Calculations on the (010) surface of K3F2Br (space group Immm) (13.1 Å film) with rev-vdW-DF2 yield a theoretical smallest direct gap of 3.459 eV.